Simulation summary

We ran HSE06 on r2SCAN+rVV10 geometries on a free-standing (001) film of 6 cation layers cut from non-polar orthorhombic (Pbcn) HfO2 (indexed on a 4.9 × 5.7 × 5.2 Å cell, with 2 H2O taken up on each face per 28 Å² cell) (remark: this method missed its lab check; sensitive to the arrangement of H; the k-mesh can miss a band edge) and found that its ionisation potential from the bulk valence band maximum averaged over the two faces is 7.89 eV.